| Formula | Symmetry | Theory | Remark | Energy of formation [eV per atom] |
|---|---|---|---|---|
| ScInAl2O6 | R3 | DFT (r2SCAN) | doubtful: it includes the strain energy of another functional's geometry | -3.00 |